Simulation summary

compound; case; theory; mean N–In distance over 4 neighbors of the defect N atom in a 64-site cell with one k-point [angstrom]; total spin moment m_spin [μ_B]
indium phosphide; substitutional N impurity at the P site adjacent to a substitutional S impurity at the P site (NP–SP), charge +1, Cs symmetry; r2SCAN; 2.257; 0